1. O9Pb3Ti2Zr in P4/mmm, #123: r2SCAN unit-cell edge length a 4.035 Å, c 11.98 Å, ρ 8.109 g/cm3, nearest-neighbor distance averaged over all atoms 2.136 Å, shortest bond length from Zr to its first coordination sphere 2.017 Å, longest center-to-vertex distance in the Zr coordination polyhedron 2.135 Å
2. Ge7Si2Sn7 in P3m1, #156, (10-10) plane strained biaxially by -2%: SOGGA cell volume per atom 26 Å3/atom